DFT results

isolated neutral C–Y diatomic system, lowest-energy electronic solution found, vs. two non-interacting atoms by scalar-relativistic Hartree-Fock (remark: not checked against measurements) => interaction energy (1.5 Å apart) 2.625 eV, interaction energy (1.6 Å apart) 1.194 eV
isolated neutral H–Na diatomic system, lowest-energy electronic solution found, vs. two non-interacting atoms by scalar-relativistic LDA (remark: not checked against measurements) => interaction energy (0.25 Å apart) 181.9 eV, interaction energy (0.3 Å apart) 120.0 eV, interaction energy (0.35 Å apart) 82.28 eV, interaction energy (0.4 Å apart) 58.47 eV, interaction energy (0.45 Å apart) 42.98 eV, interaction energy (0.5 Å apart) 32.59 eV
isolated neutral O–W diatomic system, lowest-energy electronic solution found, vs. two non-interacting atoms by scalar-relativistic CCSD(T) (remark: not checked against measurements; lacks spin-orbit coupling, which matters here) => interaction energy (0.8 Å apart) 144.1 eV, interaction energy (0.9 Å apart) 80.17 eV, interaction energy (1 Å apart) 43.61 eV, interaction energy (1.1 Å apart) 21.74 eV, interaction energy (1.2 Å apart) 8.515 eV, interaction energy (1.3 Å apart) 0.591 eV
an isolated pair of neutral He and Lu atoms, lowest electronic state found, relative to the separate atoms by scalar-relativistic r2SCAN (remark: not checked against measurements) => interaction energy (2.4 Å apart) 0.275 eV, interaction energy (2.6 Å apart) 0.197 eV, interaction energy (2.8 Å apart) 0.140 eV, interaction energy (3 Å apart) 0.098 eV, interaction energy (3.25 Å apart) 0.062 eV
an isolated pair of neutral Br and Kr atoms, lowest electronic state found, relative to the separate atoms by scalar-relativistic CCSD(T) (remark: not checked against measurements) => interaction energy (0.6 Å apart) 1124.1 eV, interaction energy (0.7 Å apart) 637.3 eV, interaction energy (0.8 Å apart) 390.2 eV, interaction energy (0.9 Å apart) 253.5 eV, interaction energy (1 Å apart) 170.4 eV, interaction energy (1.1 Å apart) 115.6 eV
an isolated pair of neutral Ar and Ca atoms, lowest electronic state found, relative to the separate atoms by scalar-relativistic ωB97M-V (remark: not checked against measurements) => interaction energy (0.2 Å apart) 7100.2 eV, interaction energy (0.25 Å apart) 4566.3 eV, interaction energy (0.3 Å apart) 3074.4 eV, interaction energy (0.35 Å apart) 2110.1 eV, interaction energy (0.4 Å apart) 1501.4 eV, interaction energy (0.45 Å apart) 1105.8 eV
isolated neutral B–Hg diatomic system, lowest-energy electronic solution found, vs. two non-interacting atoms by scalar-relativistic ωB97M-V (remark: not checked against measurements) => interaction energy (1.1 Å apart) 32.12 eV, interaction energy (1.2 Å apart) 20.57 eV, interaction energy (1.3 Å apart) 13.16 eV, interaction energy (1.4 Å apart) 8.346 eV, interaction energy (1.5 Å apart) 5.198 eV, interaction energy (1.6 Å apart) 3.148 eV
isolated neutral Ar–Cr diatomic system, lowest-energy electronic solution found, vs. two non-interacting atoms by scalar-relativistic CCSD(T) (remark: not checked against measurements) => interaction energy (1.1 Å apart) 51.91 eV, interaction energy (1.2 Å apart) 35.43 eV, interaction energy (1.3 Å apart) 24.32 eV, interaction energy (1.4 Å apart) 16.75 eV, interaction energy (1.6 Å apart) 7.835 eV, interaction energy (1.8 Å apart) 3.694 eV
isolated neutral P–Hg diatomic system, lowest-energy electronic solution found, vs. two non-interacting atoms by scalar-relativistic Hartree-Fock (remark: not checked against measurements) => interaction energy (2 Å apart) 2.791 eV, interaction energy (2.2 Å apart) 1.327 eV, interaction energy (2.4 Å apart) 0.722 eV, interaction energy (2.6 Å apart) 0.479 eV
an isolated pair of neutral Nb and Os atoms, lowest electronic state found, relative to the separate atoms by scalar-relativistic Hartree-Fock (remark: not checked against measurements) => interaction energy (0.35 Å apart) 10457.6 eV, interaction energy (0.4 Å apart) 7178.9 eV, interaction energy (0.45 Å apart) 5021.2 eV, interaction energy (0.5 Å apart) 3540.7 eV, interaction energy (0.6 Å apart) 1888.0 eV, interaction energy (0.7 Å apart) 1085.1 eV
isolated neutral Li–Be diatomic system, lowest-energy electronic solution found, vs. two non-interacting atoms by scalar-relativistic MP2 (remark: not checked against measurements) => interaction energy (2 Å apart) 0.315 eV, interaction energy (2.2 Å apart) -0.051 eV
isolated neutral O–K diatomic system, lowest-energy electronic solution found, vs. two non-interacting atoms by scalar-relativistic Hartree-Fock (remark: not checked against measurements) => interaction energy (0.1 Å apart) 11215.4 eV, interaction energy (0.125 Å apart) 7878.7 eV, interaction energy (0.15 Å apart) 5816.2 eV, interaction energy (0.2 Å apart) 3438.4 eV, interaction energy (0.25 Å apart) 2165.7 eV, interaction energy (0.3 Å apart) 1437.5 eV
isolated neutral Kr–Tc diatomic system, lowest-energy electronic solution found, vs. two non-interacting atoms by scalar-relativistic CCSD(T) (remark: not checked against measurements; less sure, as one determinant describes the pair poorly) => interaction energy (2 Å apart) 4.102 eV
isolated neutral S–Ni diatomic system, lowest-energy electronic solution found, vs. two non-interacting atoms by scalar-relativistic LDA (remark: not checked against measurements) => interaction energy (1.8 Å apart) -5.154 eV
isolated neutral Hf–Au diatomic system, lowest-energy electronic solution found, vs. two non-interacting atoms by scalar-relativistic Hartree-Fock (remark: not checked against measurements) => interaction energy (1 Å apart) 299.7 eV
isolated neutral Ag–Au diatomic system, lowest-energy electronic solution found, vs. two non-interacting atoms by scalar-relativistic PBE0 (remark: not checked against measurements) => interaction energy (0.9 Å apart) 464.3 eV, interaction energy (1 Å apart) 294.7 eV, interaction energy (1.1 Å apart) 190.3 eV, interaction energy (1.2 Å apart) 124.1 eV, interaction energy (1.3 Å apart) 80.70 eV, interaction energy (1.4 Å apart) 52.36 eV